Q: What does PBEsol give for ScZrZn4Ga2 (space group P-6m2) (remark: without LO-TO splitting)?
A: The ω_max(Γ) is 229 1/cm.